| Crystal | Space group | System | Functional | Remark | Result |
|---|---|---|---|---|---|
| hafnium ditelluride (HfTe2) | - | 2D sheet, in-plane εxx = εyy = +2% | DFT-PBEsol | doubtful | density of electronic states g(E) within roughly 0.2 eV on either side of the Fermi level 0.175 states/eV per atom |
| Ca2AgO6I | Fm-3m, cubic | - | DFT-PBEsol | - | density 5.022 g/cm3; mean NN distance 2.129 angstrom; lattice constant a 8.161 angstrom; mean Ca-site bond distance (CN = 12) 2.888 angstrom |
| BaSrRu2O6 | Fm-3m, cubic | - | DFT-r2SCAN | doubtful: it includes the strain energy of another functional's geometry | E_f -2.04 eV per atom |
| BaSrZrPbO6 | Pmm2, orthorhombic | - | HSE03 | - | calculated Eg^dir 2.910 eV |